First-principles data

formula, symmetry, theory, formation energy [eV/atom]
AlNi2Mn3, Cmmm, r²SCAN, -0.27
SrSnP2O8, C2/c, HSE06, -2.47
LiZnPS4, I-4, r2SCANh, -0.82
La3LuO4Cl4, I4mm, HSE06, -3.27